Computed values

r2SCAN, calibrated gives Sn2Te3 (space group #166) (element: Sn) an isomer shift of ¹¹⁹Sn of 2.57 mm/s.